DFT results

At the PET-MAD-S 1.6 (machine-learned potential) level, In3AlAs2Sb2 [No. 156] shows a formation energy from the elements of -0.29 eV/atom.
At the HSE level, neutral interstitial oxygen in SnGeSiO6 [No. 149] (27-atom cell, from the pure elements) (remark: doubtful: it includes the strain energy of another functional's geometry) shows a ΔE_f of 4.02 eV.
According to DFT-LDA, the (111) face of La6In2N (lanthanum indium nitride) [No. 225] (11.6 Å film) has a workfunction of 3.25 eV.
According to r²SCAN, the (110) face of V-Fe compound V3Fe2 [No. 123] (8.1 Å film) (remark: doubtful) has a mean distance to the closest neighbouring atom of 2.488 Å, an extent of the slab's atomic coordinates along the surface normal of 6.342 Å and a shortest interatomic distance of 2.440 Å.
According to WC, indium substituting for gold (6-fold site) in Ni3Au3Te8 (nickel gold telluride) [No. 166] (1 in 6) has a D(E) averaged from about 0.4 eV below to about 0.4 eV above E_F of 0.624 states/eV per atom.
At the r²SCAN level, the (0001) surface of ZrZn3 [P63/mmc] (6.5 Å film) shows a workfunction of 4.10 eV.
At the r2SCAN+rVV10 level, Co substituting for Mg in AlB2-type MgB2 [P6/mmm] (1 in 8) (remark: doubtful: it includes the strain energy of another functional's geometry) shows an energy of substitution of 0.72 eV.
At the r2SCAN+rVV10 level, the (100) face of ordered In0.2Ga0.8As [No. 119] (6.1 Å film) shows a calculated minimum direct energy gap of 0.906 eV. When In0.2Ga0.8As (alloy, F-43m) is measured, the band gap is 1.13 eV (film, 300 K, direct; epitaxial single crystal on (100) GaAs, n = 1e17-1e18 cm-3, electroreflectance).
According to r²SCAN, zirconium substituting for hafnium (15-fold site) in Hf5Si3 (hafnium silicide) [No. 193] (5% Zr) has a lattice constant a of 7.866 Å, a unit-cell edge length c of 5.486 Å, a mean distance between the dopant and its 15 nearest neighbours of 3.188 Å and a per-atom volume change ΔV/V_0 of 0.261 %.
At the HSE level, the (101) face of Lu2MoO6 (lutetium molybdenum oxide) [No. 121] (11.6 Å film) shows a mean distance to the closest neighbouring atom of 1.930 Å, an extent of the slab's atomic coordinates along the surface normal of 10.41 Å and a shortest interatomic distance of 1.683 Å.
At the r2SCAN+SOC level, the (001) face of Ti-Ta-Mo compound TiTaMo2 [No. 63] (9.0 Å film) shows a calculated band gap of 0.00 eV.
According to HSE, a neutral antimony monovacancy in GaSb (gallium antimonide) [No. 166] (28-atom cell, Ga-rich) (remark: doubtful: it includes the strain energy of another functional's geometry) has a ΔE_f of 2.35 eV.